Simulation summary

trigonal AlBNP (space group No. 156) (+1% uniaxial deformation along [11-20]) was studied in rSCAN, where its mean electron effective mass equals 0.42 electron masses.
Experiment gives ZnSe (F-43m) at ambient pressure an electron mass of 0.14 m_e (298 K). zinc blende ZnSe (1.5 GPa) was studied in PBE+D3(BJ), where its mean electron effective mass equals 0.10 electron masses.
Within DFT-PBEsol, tetragonal B2NP (space group No. 122) (under biaxial strain of +1% in the (110) plane) is found to have a mean electron effective mass of 0.34 electron masses.
In experiments on unstrained SiC (3C, F-43m), the electron mass is 0.32 m_e (conductivity). Within GLLB-SC, 3C-SiC (space group No. 216) (under biaxial strain of +1.5% in the (110) plane) is found to have a mean electron effective mass of 0.31 electron masses.